First-principles data

PBE0-D3(BJ) on r2SCAN+rVV10 geometries gives the reaction Si-CH3 + HBr → Si-Br + CH4 of one molecule with one Si-CH3 bond in a-SiC:H with 42 at.% H (modeled as Si$_{40}$C$_{44}$H$_{60}$) (at one 1.86 Å bond picked as typical, with the attacked Si bonded to 4 C, and the leaving C to 3 H and 1 Si at angles of 107°, 113° and 114° to the bond) (remark: the glass is a bond-switching model) a calculated E$_{g}$(Γ) before the molecule arrives of 4.35 eV, a calculated Γ-point band gap of the supercell in the pre-reaction complex of 4.34 eV and a calculated supercell band gap at Γ in the product state of 4.42 eV.
PBE0-D3(BJ) on r2SCAN+rVV10 geometries gives the reaction Si-C + HCl → Si-Cl + H-C of one molecule with one Si-C bond in amorphous SiOCN with 11% H (modelled as Si40O40N18C10H14) (at one 1.98 Å bond picked for a low transition state, with the attacked Si bonded to 3 O and 1 C, and the leaving C to 2 H and 2 Si at angles of 101°, 102° and 140° to the bond) (remark: the glass is a bond-switching model) a calculated E$_{g}$(Γ) before the molecule arrives of 6.46 eV, a calculated Γ-point band gap of the supercell in the pre-reaction complex of 6.48 eV and a calculated supercell band gap at Γ in the product state of 6.52 eV.
PBE0-D3(BJ) on r2SCAN+rVV10 geometries gives the reaction Al-O + CH3OH → Al-OCH3 + H-O of one molecule with one Al-O bond in a-LaAlO$_{3}$ (at one 1.75 Å bond picked as typical, with the attacked Al bonded to 4 O, and the leaving O to 2 Al and 2 La at angles of 85°, 121° and 126° to the bond) (remark: a learned potential made the glass; the attacked bond doesn't fully break) a calculated supercell band gap at Γ in the product state of 5.94 eV.
PBE0-D3(BJ) on r2SCAN+rVV10 geometries predicts that the reaction Zn-O + HF → Zn-F + H-O of one molecule with one Zn-O bond in a-Zn$_{2}$SiO$_{4}$ (at one 2.04 Å bond picked for a low transition state, with the attacked Zn bonded to 5 O, and the leaving O to 1 Si and 2 Zn at angles of 104° and 125° to the bond) (remark: a learned potential made the glass; the molecule falls apart with no barrier) has a calculated supercell band gap at Γ in the product state of 4.85 eV.